Computed values

Crystal & Symmetry & System & Method & Result \\
\hline
ScZr2InN & P4/mmm & neutral N vacancy, 30-atom cell & HSE06 hybrid DFT & density of states N(E) averaged over approximately E$_{F}$ ± 0.4 eV 0.521 states/eV per atom \\
Ca6S5 & C2/m & (010) surface, 17.9 Å film & WC & computed band gap E$_{g}$ 0.30 eV \\
Si3C & Cmcm & (001) surface, 6.6 Å film & Tersoff (force field) & surface energy γ 1.35 J m-2 \\
NbRuPt$_{2}$ & P4/mmm & - & DFT (PBEsol) & lattice parameter a 3.846 angstrom; unit-cell parameter c 4.029 angstrom \\